First-principles data

When W₂MoCo₃ [Pmm2, no. 25] is calculated with HSE06 (remark: doubtful: the k-mesh, or the interpolation on it, may be too coarse), the density of electronic states g(E) within roughly 0.2 eV on either side of the Fermi level is 0.613 states/eV per atom.
When Fe7Al [Fm-3m] is calculated with r²SCAN, the density of electronic states g(E) within roughly 0.2 eV on either side of the Fermi level is 0.608 states/eV per atom, the spin polarisation of the electronic states near the Fermi level is -62.86 % and the largest on-site spin moment is 2.940 Bohr magnetons.
When MgTaAu₆ [P4/mmm, no. 123] is calculated with r²SCAN, the density of electronic states g(E) within roughly 0.2 eV on either side of the Fermi level is 0.559 states/eV per atom.
When Al₅AsSe₄ [Immm, no. 71] is calculated with r²SCAN, the density of electronic states g(E) within roughly 0.2 eV on either side of the Fermi level is 0.305 states/eV per atom.
We ran LDA on Fe [Fm-3m, no. 225] (+1.2% shear deformation between [001] and [110]) and found that its density of electronic states g(E) within roughly 0.2 eV on either side of the Fermi level is 1.521 states/eV per atom, its Fermi velocity averaged over the Fermi surface is 3.951 10⁵ m/s, its largest on-site spin moment is 0.000 Bohr magnetons, its energy difference ΔE with respect to the unstrained lattice is 1.244 meV/atom and its shearing stress is 3.326 GPa. Experiment gives unstrained Fe (γ (fcc)) an ordered moment of 0.7 μB (for Fe, precipitates in fcc copper, 1.5-4.6 K, neutron diffraction).
We ran r2SCAN+SOC on Mo₄IrRhCu₂ [P4/mmm, no. 123] (-4.5% (001) biaxial strain, out-of-plane dimension fixed) and found that its density of electronic states g(E) within roughly 0.2 eV on either side of the Fermi level is 0.852 states/eV per atom.
When FePt₂Ni [P4/mmm, no. 123] ((001) biaxial strain, ε = -1.5%) is calculated with LDA (VWN), the density of electronic states g(E) within roughly 0.2 eV on either side of the Fermi level is 1.033 states/eV per atom, the Fermi velocity averaged over the Fermi surface is 2.864 10⁵ m/s, the spin polarisation of the electronic states near the Fermi level is -56.56 % and the largest on-site spin moment is 3.066 Bohr magnetons.
When Mn₂FeSi [I4/mmm, no. 139] is calculated with LDA, the density of electronic states g(E) within roughly 0.2 eV on either side of the Fermi level is 0.977 states/eV per atom, the spin polarisation of the electronic states near the Fermi level is 79.58 %, the arithmetic mean of the Voigt and Reuss shear moduli is 134.2 GPa, the VRH Young's modulus is 345.5 GPa, the single-crystal elastic constant C11 is 466.9 GPa and the single-crystal elastic constant C12 is 142.9 GPa.
We ran HSE06 on Hf3W2C2N3 [R3m] and found that its density of electronic states g(E) within roughly 0.2 eV on either side of the Fermi level is 0.314 states/eV per atom.
We ran vdW-DF2 on V3Mo2Cr4 [P-3m1] (+1.5% shear strain between [1-100] and [11-20]) and found that its density of electronic states g(E) within roughly 0.2 eV on either side of the Fermi level is 0.603 states/eV per atom.
We ran PBEsol+SOC on MnCu₅Sb [P4/mmm, no. 123] and found that its density of electronic states g(E) within roughly 0.2 eV on either side of the Fermi level is 0.450 states/eV per atom, its largest on-site spin moment is 3.567 Bohr magnetons and its maximum absolute local orbital moment is 0.010 Bohr magnetons.
We ran GGA-PBEsol on Pt₂MnGa [Fm-3m, no. 225] (at the lattice parameters of Ni₂MnGa) and found that its density of electronic states g(E) within roughly 0.2 eV on either side of the Fermi level is 0.584 states/eV per atom, its Fermi velocity averaged over the Fermi surface is 4.660 10⁵ m/s, its spin polarisation of the electronic states near the Fermi level is -33.96 % and its largest on-site spin moment is 3.207 Bohr magnetons.
We ran GGA-PBEsol on Co4RuAl3 [P4mm] and found that its density of electronic states g(E) within roughly 0.2 eV on either side of the Fermi level is 0.847 states/eV per atom, its spin polarisation of the electronic states near the Fermi level is -38.91 % and its largest on-site spin moment is 1.648 Bohr magnetons.
When GeSbTe3 [R3m] (+3% biaxial strain in the (0001) plane) is calculated with LDA, the density of electronic states g(E) within roughly 0.2 eV on either side of the Fermi level is 0.675 states/eV per atom.
When V₆O [P-31m, no. 162] (at the lattice parameters of Fe₆O) is calculated with r2SCAN+SOC, the density of electronic states g(E) within roughly 0.2 eV on either side of the Fermi level is 1.275 states/eV per atom.
We ran MS-PBEl on Lu2IrCo [P4/mmm] and found that its density of electronic states g(E) within roughly 0.2 eV on either side of the Fermi level is 0.398 states/eV per atom, its Fermi velocity averaged over the Fermi surface is 5.979 10⁵ m/s, its spin polarisation of the electronic states near the Fermi level is -2.90 % and its largest on-site spin moment is 1.270 Bohr magnetons.
When CoCuIn [I4mm] (at 4 GPa) is calculated with GGA-PBEsol, the density of electronic states g(E) within roughly 0.2 eV on either side of the Fermi level is 0.650 states/eV per atom and the Fermi velocity averaged over the Fermi surface is 3.032 10⁵ m/s.
We ran GGA-PBEsol on Pd₄AuCuSn₄ [Pm, no. 6] (ε_[010] = +2.4%, uniaxial) and found that its density of electronic states g(E) within roughly 0.2 eV on either side of the Fermi level is 0.361 states/eV per atom, its energy difference ΔE with respect to the unstrained lattice is 3.193 meV/atom and its σ (uniaxial, tension positive) is 2.345 GPa.
We ran GGA-PBEsol on Cs₂NaNbOF₅ [I4mm, no. 107] and found that its density of electronic states g(E) within roughly 0.2 eV on either side of the Fermi level is 0.538 states/eV per atom.
When YGe₃ [Cmcm, no. 63] is calculated with GGA-PBEsol, the density of electronic states g(E) within roughly 0.2 eV on either side of the Fermi level is 0.317 states/eV per atom.
When LaPd₂Al₂ [P4/nmm, no. 129] ((001) biaxial strain, ε = +1.5%) is calculated with optPBE-vdW (remark: doubtful), the density of electronic states g(E) within roughly 0.2 eV on either side of the Fermi level is 0.663 states/eV per atom.
When Y₂Ni₄AlSi₃ [P-4m2, no. 115] ((001) biaxial strain, ε = +0.8%) is calculated with r²SCAN (remark: doubtful), the density of electronic states g(E) within roughly 0.2 eV on either side of the Fermi level is 0.496 states/eV per atom.
We ran HISS on ScMnGe [P4/nmm, no. 129] and found that its density of electronic states g(E) within roughly 0.2 eV on either side of the Fermi level is 0.256 states/eV per atom, its spin polarisation of the electronic states near the Fermi level is -58.99 %, its largest on-site spin moment is 4.279 Bohr magnetons and its energy per atom referenced to the P-62m structure is 1.22 meV/atom.
When AgCu₄NiSn₂ [Pm, no. 6] ((010) biaxial strain, ε = +2%) is calculated with WC, the density of electronic states g(E) within roughly 0.2 eV on either side of the Fermi level is 0.399 states/eV per atom, the energy difference ΔE with respect to the unstrained lattice is 5.814 meV/atom and the mean in-plane stress σ_∥ (positive = tensile) is 2.974 GPa.